Simulation summary

We ran r2SCAN+rVV10 on monoclinic C14H8CdN4O4 (P21/c) and found that its number of electrons in occupied 4d states per Cd atom is 10, its normalized first moment of the occupied Cd 4d projected density of states about the VBM is -6.33 eV, its number of electrons in occupied 2p states per C atom is 2.6, its normalized first moment of the occupied C 2p projected density of states about the VBM is -5.19 eV, its number of electrons in occupied 2p states per O atom is 4.8 and its normalized first moment of the occupied O 2p projected density of states about the VBM is -3.23 eV.